Simulation summary

At the r²SCAN level, SrIn4 (C2/m) shows a density of 5.59 g/cm³, an energy above competing phases of 115 meV/atom, a cohesive energy of 2.57 eV/atom and a states at Fermi level of 0.08 per eV per atom.
At the r²SCAN level, FeSbO4 (P2/c) shows an energy of formation of -1.59 eV/atom.
At the r²SCAN level, the cesium lutetium zinc selenide CsLuZn$_{3}$Se$_{5}$ (R3m) shows a volume of 26.1 Å³/atom.
At the r²SCAN+rVV10 level, CsAlTi2O6 (P-1) shows a density of 4.23 g/cm³ and an energy above competing phases of -2 meV/atom.